Computed values

* OH-terminated amorphous HfO$_2$ (6.7 OH nm⁻²), reaction HfCl4 → HfCl3* + Cl* at a full inhibitor layer of 1,2-ethanedithiol (bound by ethanedithiol + OH* → C2H5S2* + H2O; 3.3 per nm²), less one molecule per cell,, cell footprint 1.19 nm²: r²SCAN+rVV10 (remark: one patch of a glass that a learned potential made; the inhibitors move aside, over an unknown barrier) Bader charge of the reacting O atom at the transition state -1.28 e, Bader charge of the reacting Cl atom at the transition state -0.72 e
* OH-terminated amorphous SiO$_2$ (4.1 OH nm⁻²), reaction O-[C3H9Si]* + Ni(dmap)2 → O-Ni(dmap)* + [C3H9Si]dmap (Ni(dmap)2 = bis(1-dimethylamino-2-propoxo)nickel) at a full inhibitor layer of (dimethylamino)trimethylsilane (bound by SiMe3(NMe2) + H* → SiC3H9* + C2H7N; 2.8 per nm²), less one molecule per cell,, cell footprint 1.45 nm²: rev-vdW-DF2//r²SCAN+rVV10 (remark: not checked against measurements; one patch of a glass that a learned potential made; the slab has a lower form) transition-state energy (relative to the separated reactants) 2.10 eV, activation barrier (from the adsorbed state) 2.89 eV, reaction energy (from the separated reactants to the separated products) 1.69 eV
* bare TiN(100), diethylzinc adsorbed on a full inhibitor layer of aniline (bound by aniline → C6H6N* + ½ H2; 4.5 per nm²), 1.78 nm² cell, gas at 10 Pa: transition-state theory on optB88-vdW//r²SCAN+rVV10 (remark: not checked against measurements; with estimated vibrations) log10 of the equilibrium fractional coverage by the intact molecule, ignoring reactions (250 °C) -8.3
* bare W(110) surface, reaction C4H9S* + H2O → BuSH + OH* at a full inhibitor layer of butanethiol (bound by BuSH → C4H9S* + ½ H2; 6.1 per nm²), cell footprint 1.48 nm²: RPBE//r²SCAN+rVV10 (remark: r2SCAN+rVV10 missed its lab check on layers' densities and losses) transition-state energy (relative to the separated reactants) 1.41 eV, reaction energy (from the separated reactants to the adsorbed products) 1.25 eV, reaction energy (from the separated reactants to the separated products) -0.16 eV, desorption energy of the gaseous product -1.42 eV
* bare Ru(0001) surface, reaction MoO2Cl2 → MoO2Cl* + Cl* at a full inhibitor layer of acetic acid (bound by AcOH → C2H3O2* + ½ H2; 7.6 per nm²), less one molecule per cell,, 1.57 nm² periodic slab, gas held at 10 Pa: transition-state theory on optB88-vdW//r²SCAN+rVV10 (remark: not checked against measurements; from a constrained structure, not a true saddle; the adsorbed precursor is ionized, so this holds only at about one per cell; the top may be a constrained point on the way into the layer; with estimated vibrations) log10 of the rate constant of the reaction from the adsorbed state in s⁻¹ (400 °C) 9.2
* bare Cu(111) surface, HfCl4 adsorbed on a full inhibitor layer of p-toluidine (bound by toluidine → C7H8N* + ½ H2; 4.0 per nm²), 1.48 nm² periodic slab, gas held at 10 Pa: transition-state theory on optB88-vdW//r²SCAN+rVV10 (remark: not checked against measurements; with estimated vibrations) log10 of the equilibrium fractional coverage by the intact molecule, ignoring reactions (250 °C) -8.9